Computed values

PET-OMat-S (machine-learned potential) gives an Au-on-Pt substitution (Au_Pt) in Rb2PtCl4 (No. 123) (substitution level 1/4) a substitution energy E_sub of 0.61 eV.
PET-OMAD-S (machine-learned potential) predicts that a Ge-on-Ga substitution (Ge_Ga) (next to 4 Bi) in InGa2SbBi2 (No. 156) (substitution level 1/8) has a substitution energy E_sub of 0.41 eV.
PBE+D3 predicts that a Hg-on-Ga substitution (Hg_Ga) (next to 1 Ga and 3 Se) in In2Ga2SSe3 (No. 156) (substitution level 1/8) (remark: doubtful: it includes the strain energy of another functional's geometry) has a substitution energy E_sub of 1.28 eV.
DFT (PBEsol) predicts that Ag substituting for Pt in Pt (Fm-3m) (1 in 27) has a substitution energy E_sub of 0.17 eV.
DFT (PBE) predicts that an Al-on-Sn substitution (Al_Sn) in CdSnF6 (No. 148) (substitution level 1/4) (remark: doubtful) has a substitution energy E_sub of -0.50 eV.
rVV10 gives a Sb-on-Ta substitution (Sb_Ta) in Hf3TaSe7Te (No. 156) (substitution level 1/4) a substitution energy E_sub of 1.07 eV.
PBE+D3(BJ) gives a Hg-on-In substitution (Hg_In) in InGaS2 (No. 160) (substitution level 1/7) a substitution energy E_sub of 1.48 eV.
revPBE gives a Pb-on-Na substitution (Pb_Na) in NaLiBa2H6 (No. 225) (substitution level 1/4) a substitution energy E_sub of 3.39 eV.